The (110) face of Al2AsBi (I-42d) (d_slab = 4.3 Å) was studied in DFT-r2SCAN, where its surface energy equals 0.5 J/m2.
The (110) face of NiV (P4/mmm) (d_slab = 8.8 Å) was studied in DFT-r2SCAN, where its surface energy equals 2.9 J/m2.
The (111) face of L12 Rh3Ta (d_slab = 6.7 Å) was studied in r2SCAN+SOC, where its surface energy equals 2.7 J/m2.
The (100) surface of CaRu2CP (Cmcm) (5.7 Å film) was studied in PET-OMat-S (machine-learned potential), where its surface energy equals 1.6 J/m2.
Within DFT-HSE06, the (100) face of Ag2CuSbSe4 (I-42m) (d_slab = 11.5 Å) (remark: doubtful: it includes the strain energy of another functional's geometry) is found to have a surface energy of 0.5 J/m2.
The (100) face of CaCl2Cs2I2 (I4/mmm) (d_slab = 8.1 Å) was studied in GAM (remark: doubtful: it includes the strain energy of another functional's geometry), where its surface energy equals 0.2 J/m2.
Within DFT-PBEsol, the (010) face of AlIn4N5 (Cm) (d_slab = 3.4 Å) is found to have a surface energy of 1.3 J/m2.
Within DFT-PBEsol, the (100) surface of Na2MgSnSe4 (I-4) (17.2 Å film) is found to have a surface energy of 0.3 J/m2.
The (10-10) face of Fe5Sn (P-3m1) (d_slab = 7.1 Å) was studied in DFT-r2SCAN, where its surface energy equals 2.1 J/m2.
The (010) surface of Bi3SbTe6 (P21/m) (8.6 Å film) was studied in HISS (remark: doubtful: it includes the strain energy of another functional's geometry), where its surface energy equals 0.2 J/m2.
The (11-20) face of 1T-palladium diselenide (P-3m1) (d_slab = 5.6 Å) was studied in DFT-r2SCAN, where its surface energy equals 0.8 J/m2.
Within DFT-HSE06, the (10-10) face of AgTe6Ti3 (R-3) (d_slab = 7.6 Å) (remark: doubtful: it includes the strain energy of another functional's geometry) is found to have a surface energy of 0.4 J/m2.
Within DFT-PBEsol, the (010) face of BPd2 (Pnnm) (d_slab = 7.6 Å) is found to have a surface energy of 1.9 J/m2.
Within PET-OMat-S (machine-learned potential), the (10-10) face of NiP2W (P63/mmc) (d_slab = 5.7 Å) is found to have a surface energy of 1.5 J/m2.
Within optB88-vdW, the (010) surface of Ag2TeS2Se (Cmc21) (8.4 Å film) (remark: doubtful: it includes the strain energy of another functional's geometry) is found to have a surface energy of 0.3 J/m2.
The (100) face of Cu5Pd2Rh (I4/mmm) (d_slab = 7.6 Å) was studied in DFT-HSE06 (remark: doubtful: it includes the strain energy of another functional's geometry), where its surface energy equals 1.5 J/m2.
Within DFT-r2SCAN, the (100) face of Ni3Sr2 (Immm) (d_slab = 6.3 Å) is found to have a surface energy of 0.9 J/m2.
The (001) face of CaO2Zn (Pnma) (d_slab = 5.3 Å) was studied in r2SCAN+D3(BJ)-ATM, where its surface energy equals 1.2 J/m2.
The (11-20) face of F2NiPt (R-3m) (d_slab = 4.2 Å) was studied in DFT-r2SCAN, where its surface energy equals 1.0 J/m2.
The (110) face of cesium silver iron chloride double perovskite (d_slab = 10.7 Å) was studied in DFT-HSE06 (remark: not the ground state), where its surface energy equals 0.2 J/m2.
Within PET-MAD-S 1.6 (machine-learned potential), the (001) face of N4ScZr4 (I4/m) (d_slab = 6.8 Å) is found to have a surface energy of 1.8 J/m2.
Within DFT (LDA), the (11-20) face of Al2MoN2Zr3 (P3m1) (d_slab = 6.4 Å) (remark: doubtful: it includes the strain energy of another functional's geometry) is found to have a surface energy of 2.1 J/m2.
Within DFT-HSE06, the (11-20) face of As3Cd2KZn2 (R-3m) (d_slab = 4.2 Å) is found to have a surface energy of 0.4 J/m2.
The (10-10) face of AlSr (P63/mmc) (d_slab = 11.6 Å) was studied in DFT-HSE06 (remark: doubtful: it includes the strain energy of another functional's geometry), where its surface energy equals 0.8 J/m2.
The (100) face of Br3ClMgRb2 (Immm) (d_slab = 12.5 Å) was studied in r2SCAN+D3(BJ), where its surface energy equals 0.3 J/m2.
Within PET-OMAD-S (machine-learned potential), the (100) surface of NbW2 (Cmmm) (4.8 Å film) is found to have a surface energy of 3.6 J/m2.
The (001) face of OTi2Zn (Cmcm) (d_slab = 10.3 Å) was studied in DFT-PBEsol, where its surface energy equals 1.5 J/m2.
Within DFT-r2SCAN, the (0001) face of Cu3Ga3Pd (P63/m) (d_slab = 6.3 Å) is found to have a surface energy of 1.0 J/m2.
Within PET-OMAD-S+D3(BJ) (machine-learned potential), the (11-20) surface of K5LiSb2 (R-3m) (11.9 Å film) is found to have a surface energy of 0.4 J/m2.
The (10-10) face of Ru3ScSn2 (P-3m1) (d_slab = 3.9 Å) was studied in DFT-r2SCAN, where its surface energy equals 2.0 J/m2.
Within DFT-r2SCAN, the (10-10) surface of Sc4Ag2InAl (R-3m) (5.6 Å film) is found to have a surface energy of 1.3 J/m2.
The (11-20) surface of InSnSb (P63mc) (6.4 Å film) was studied in PET-MAD-S 1.6 (machine-learned potential), where its surface energy equals 0.3 J/m2.